Relaxed structures from a DFT study of As on S's site at the intrinsic stacking fault on (111) in ZnS (F-43m)

They can include metastable forms and reference structures, such as a clean host or a free molecule. Learned potentials proposed many of the starting structures, and made any amorphous part.

A guest at one site (AsS95Zn96, charge -1), relaxed in r2SCAN:
192
Lattice="11.4345 -6.6017 0 0 13.2034 0 0 0 24.9151" pbc="T T T"
S 5.729 -3.304 2.33
S 9.537 -3.305 2.323
S 7.632 -0.008 2.33
S 5.71 3.297 2.323
S 9.517 3.298 2.33
S 0.003 6.614 2.33
S 3.809 6.614 2.33
S 7.614 6.594 2.33
S 1.906 9.912 2.323
S 3.841 -0.016 2.36
S 1.906 3.335 2.36
S 11.405 6.585 2.36
Zn 7.633 -4.407 3.092
Zn 1.906 -1.082 3.085
Zn 5.729 -1.106 3.116
Zn 9.54 -1.105 3.092
Zn 0.016 2.192 3.085
Zn 3.796 2.192 3.085
Zn 7.613 2.195 3.092
Zn 1.906 5.516 3.116
Zn 5.707 5.496 3.092
Zn 9.517 5.495 3.116
Zn 0 8.815 3.092
Zn 3.812 8.815 3.092
S 7.627 -4.404 5.437
S 1.906 -1.1 5.44
S 9.534 -1.101 5.437
S 0 2.201 5.44
S 3.812 2.201 5.44
S 7.619 2.198 5.437
S 5.712 5.5 5.437
S -0.001 8.808 5.437
S 3.813 8.808 5.437
S 5.729 -1.106 5.458
S 1.906 5.515 5.458
S 9.518 5.496 5.458
Zn 9.533 -5.502 6.21
Zn 3.811 -2.195 6.209
Zn 7.634 -2.206 6.214
Zn 1.906 1.101 6.207
Zn 5.713 1.099 6.21
Zn 9.529 1.101 6.203
Zn 0.004 4.399 6.21
Zn 3.808 4.399 6.21
Zn 7.613 4.396 6.214
Zn 1.906 7.715 6.214
Zn 5.717 7.703 6.203
Zn 0.001 11.008 6.21
S 1.906 1.101 8.549
S 9.529 1.101 8.544
S 5.717 7.703 8.544
S 9.529 -5.501 8.551
S 3.812 -2.2 8.551
S 7.627 -2.202 8.553
S 5.718 1.101 8.551
S 0 4.402 8.551
S 3.812 4.402 8.551
S 7.619 4.4 8.553
S 1.906 7.707 8.553
S 0 11.003 8.551
Zn 5.718 -3.301 9.326
Zn 9.532 -3.302 9.331
Zn 0.001 0.001 9.327
Zn 3.811 0.001 9.327
Zn 7.624 0.001 9.326
Zn 1.906 3.301 9.327
Zn 5.715 3.3 9.331
Zn 9.528 3.301 9.326
Zn 0 6.603 9.326
Zn 3.812 6.603 9.326
Zn 7.622 6.602 9.326
Zn 1.906 9.906 9.331
S 5.717 -3.302 11.665
S 9.529 -3.3 11.669
S 0 0 11.666
S 3.812 0 11.666
S 7.624 0.002 11.665
S 11.433 0.001 11.665
S 1.906 3.302 11.666
S 5.718 3.302 11.669
S 9.529 3.3 11.665
S 3.813 6.603 11.665
S 7.622 6.603 11.665
S 1.906 9.903 11.669
Zn 7.621 -2.199 12.45
Zn 7.625 4.403 12.45
Zn 1.906 7.7 12.45
Zn 9.528 -5.502 12.451
Zn 3.813 -2.2 12.451
Zn 1.906 1.101 12.451
Zn 5.718 1.1 12.451
Zn 9.529 1.101 12.455
Zn 0 4.403 12.451
Zn 3.811 4.403 12.451
Zn 5.717 7.703 12.455
Zn -0.001 11.003 12.451
S 9.528 -5.5 14.783
S 3.811 -2.202 14.783
S 7.617 -2.196 14.782
S 11.433 -2.2 14.783
S 1.906 1.101 14.783
S 5.719 1.102 14.783
S 9.529 1.101 14.789
S 3.813 4.402 14.783
S 7.63 4.405 14.782
S 1.906 7.695 14.782
S 5.717 7.703 14.789
S 0.001 11.002 14.783
Zn 5.715 -3.3 15.576
Zn 9.523 -3.297 15.562
Zn -0.001 0 15.568
Zn 3.813 0 15.568
Zn 7.622 0.002 15.576
Zn 1.906 3.303 15.568
Zn 5.724 3.305 15.562
Zn 9.531 3.302 15.576
Zn 0 6.6 15.576
Zn 3.812 6.6 15.576
Zn 7.625 6.604 15.576
Zn 1.906 9.896 15.562
S 5.714 -3.299 17.902
S 9.516 -3.293 17.883
S 0 0.001 17.889
S 3.812 0.001 17.889
S 7.62 0.003 17.902
S 1.906 3.301 17.889
S 5.73 3.309 17.883
S 9.533 3.303 17.902
S 0 6.598 17.902
S 3.812 6.598 17.902
S 7.626 6.605 17.902
S 1.906 9.888 17.883
Zn 7.622 -4.397 18.689
Zn 11.422 -4.393 18.668
Zn 5.711 -1.096 18.693
Zn 9.525 -1.1 18.689
Zn 3.824 2.208 18.668
Zn 7.625 2.205 18.689
Zn 1.906 5.495 18.693
Zn 5.721 5.501 18.689
Zn 9.535 5.506 18.693
Zn 0.002 8.8 18.689
Zn 3.809 8.8 18.689
Zn 1.906 12.089 18.668
S 7.622 -4.399 21.013
S 11.418 -4.391 20.972
S 5.713 -1.097 21.017
S 9.527 -1.1 21.013
S 3.828 2.211 20.972
S 7.624 2.203 21.013
S 1.906 5.497 21.017
S 5.72 5.502 21.013
S 9.533 5.505 21.017
S 0.001 8.801 21.013
S 3.811 8.801 21.013
S 1.906 12.084 20.972
Zn 9.542 -5.493 21.807
Zn 3.798 -2.192 21.807
Zn 7.619 -2.197 21.799
Zn 1.906 1.101 21.796
Zn 5.704 1.109 21.807
Zn 9.529 1.101 21.794
Zn 0 4.386 21.807
Zn 3.812 4.386 21.807
Zn 7.627 4.404 21.799
Zn 1.906 7.697 21.799
Zn 5.717 7.703 21.794
Zn 0.014 11.011 21.807
S 7.634 -2.206 24.13
S 11.422 -2.16 24.133
As 1.906 1.101 24.131
S 5.759 1.092 24.133
S 9.529 1.101 24.124
S 3.824 4.442 24.133
S 7.613 4.396 24.13
S 11.406 4.371 24.133
S 1.906 7.715 24.13
S 5.717 7.703 24.124
S 9.488 7.693 24.133
S 3.84 10.972 24.133
Zn 5.732 -3.31 24.901
Zn 9.549 -3.312 24.891
Zn 0 0 24.904
Zn 3.812 0 24.904
Zn 7.639 -0.007 24.901
Zn 1.906 3.302 24.904
Zn 5.697 3.29 24.891
Zn 9.514 3.292 24.901
Zn -0.001 6.62 24.901
Zn 3.813 6.62 24.901
Zn 7.607 6.595 24.901
Zn 1.906 9.927 24.891
